1. LaAg3Zn2 [P6/mmm]: DFT (r2SCAN) ρ_0λ along c 8.452 10⁻¹⁶ Ω m²
2. Nb2GaSb3 [P-4m2]: WC mean density of states in a window of roughly ±0.2 eV centred on E_F 0.310 states/eV per atom
3. B27 TiSi: DFT-LDA mean density of states in a window of roughly ±0.2 eV centred on E_F 0.291 states/eV per atom
4. Y2ZrC3 [I4/mmm]: DFT (r2SCAN) crystallographic density D_x 5.565 g/cc, average nearest-neighbor distance 2.390 Å, a-axis length 3.498 Å, cell length c 14.88 Å, mean C-site bond distance (CN = 6) 2.477 Å
5. Ta2Mo [Fmmm]: DFT (PBEsol) ν_VRH 0.354, polycrystalline longitudinal elastic wave velocity v_l 4.637 km/s, shear sound speed (polycrystalline) 2.204 km/s, θ_D from elastic constants 288.3 K
6. CaYGe2 [Amm2], lattice fixed to that of CaYSi2: WC mean density of states in a window of roughly ±0.2 eV centred on E_F 0.541 states/eV per atom, average Fermi velocity 3.694 10⁵ m/s
7. ScTiInAl [I4/mmm]: hybrid DFT (HSE06) magnetization M 0.5 μB/atom
8. AsAt3 [R-3], at a pressure of 1.5 GPa: B1WC theoretical band gap E_g 2.2 eV
9. V4Nb [R-3m], at a pressure of 12 GPa: DFT (PBEsol) (remark: without LO-TO splitting) highest Γ-point phonon frequency 260 cm-1
10. Y2InGaN4 [Amm2]: DFT (PBEsol) shear sound speed (polycrystalline) 2.464 km/s, θ_D from elastic constants 331.8 K
11. Ti2WAl3 [Cmmm]: MS2 (remark: doubtful: it includes the strain energy of another functional's geometry) E_form -0.3 eV atom⁻¹
12. TiRhAg2 [I4/mmm], at 4.5 GPa: DFT (r2SCAN) cell volume per atom 15 Å^3/atom